Computed values

Formula; Space group; Theory; Surface energy γ [J/m²]
Ru2Mo2Ti3 (01-12); R-3m, no. 166; DFT (r2SCAN); 3.04